Simulation summary

pyrochlore Y2Hf2O7 (Fd-3m)
functional: r2SCAN
E$_{f}$: -3.83 eV/atom